Computed values

r²SCAN run on rhombohedral Hf2PSe2 in R-3m, rhombohedral finished: superconducting gap parameter Δ = 0.099 meV, London length λ_L = 63 nm, superconducting coherence length = 1000 nm, Sommerfeld constant γ including the electron-phonon factor (1 + λ) = 4.4 mJ/(K² mol of formula units), electronic density of states N(E_F) for both spin directions = 0.25 per eV per atom, Drude plasma frequency = 3.8 eV